Simulation summary

2H-Se2W [P63/mmc, #194], hydrogen interstitial (H_i), 2H polytype, at the measured lattice, charge +1, D3h symmetry | HSE06 | mean H–W distance (defect H to 3 W neighbours): 1.913 Å